formula; space group; case; method; remark; surface energy [J m-2]
Ti3V2N4; C2/m; (001) surface, 12.4 Å film; DFT-LDA; doubtful: it includes the strain energy of another functional's geometry; 2.8
Rb4SeTe(11-20) surface; R-3m; film thickness 8.7 Å; GGA-PBEsol; -; 0.2
Ag7Cu3; Amm2; (010) surface, 7.9 Å film; HSE06 hybrid DFT; doubtful: it includes the strain energy of another functional's geometry; 0.9
CaAg2SiSe4(100) surface; I222; film thickness 10.6 Å; SevenNet-0 (machine-learned potential); doubtful: the cells may differ in a second way, such as a distortion that only some of them made, so their differences needn't come from the stated change; 0.2